BLYP run on L12 FeNi₃ finished: theoretical band gap = 0.00 eV
DFT (PBEsol) run on Ba₂Ag₂PBi (P6̄m2, hexagonal) finished: lattice constant a = 4.708 Å, lattice constant c = 8.955 Å, density = 7.055 g/cm³, mean distance to the nearest neighbour = 2.955 Å, shortest distance between two atoms = 2.718 Å
PBE+D3(BJ) run on HgCd₃Cl₅Br₃ (Cm, monoclinic), two-dimensional crystal, 1L finished: ionization energy = 7.38 eV
DFT (PBEsol) run on NiK₂O₂ (I4/mmm, tetragonal), phosphorus at the oxygen position, doped at 1 in 10, biaxially strained by -1% in the (001) plane finished: lattice constant a = 3.879 Å, lattice constant c = 13.07 Å, mean distance from the doped site to its nearest neighbour = 1.987 Å, change in volume per atom = 3.000 %
vdW-DF-cx run on (010) ordered W₀.₇₅Mo₀.₂₅Si₂ surface (Cmmm, orthorhombic), film 3.9 angstroms in thickness finished: density of states within about 0.2 eV of the Fermi level = 1.118 states/eV per atom
RPBE run on ordered Hf₀.₇₅Zr₀.₂₅O₂ (I4̄2m, tetragonal), neutral hydrogen interstitial defect, 24-atom supercell (remark: doubtful) finished: net spin moment of the cell = 0.321 μB, largest spin moment on one atom = 0.062 μB
DFT (PBE) run on SnV₁₂GeSi₂ (Fm3̄, cubic) (remark: doubtful) finished: density of states within about 0.4 eV of the Fermi level = 1.125 states/eV per atom
DFT (PBE) run on (101̄0) CoRe₃ surface (P6₃/mmc, hexagonal), film 13.8 angstroms in thickness finished: density of states within about 0.2 eV of the Fermi level = 0.926 states/eV per atom
DFT (PBEsol) run on InAs (R-3m), Sn substituting for In, under +0.8% of biaxial strain in the (111) plane, 6.25% Sn finished: density of states within about 0.4 eV of the Fermi level = 0.534 states/eV per atom
PET-OMAD-S (machine-learned potential) run on MoTiS₂Te₂ (P3m1, trigonal), scandium at the titanium position, 1/4 substitution (remark: doubtful: it includes the strain energy of another functional's geometry) finished: substitution energy = -0.49 eV
PBE+D3(BJ) run on ordered In₀.₅Ga₀.₅S (P3m1, trigonal), two-dimensional crystal, thickness of 4 layers (remark: doubtful) finished: theoretical smallest direct gap = 0.916 eV
DFT (PBEsol) run on Y₂O₃ (yttria) (R3̄c, rhombohedral), (0001) surface plane, film 10.0 angstroms in thickness finished: ionization energy = 3.60 eV
DFT (LDA) run on AlGa₄AsP₂Sb₂ (Cm, monoclinic) finished: hole mass (harmonic mean over directions) = 0.131 m_e, energy of mixing from Ga4AlAs3Sb2 and Ga4AlP3Sb2 in the Cm structure = 3.059 meV/atom
DFT (r2SCAN) run on TaSeS (P3m1) finished: density of states within about 0.4 eV of the Fermi level = 0.448 states/eV per atom
DFT (r2SCAN) run on (110) CuRuTi₂ surface (P4/mmm, tetragonal), film 4.3 angstroms in thickness finished: theoretical band gap = 0.00 eV
DFT (LDA) run on (010) monoclinic gallium sesquisulfide surface (Cc, monoclinic), film 6.4 angstroms in thickness finished: ionization energy = 6.05 eV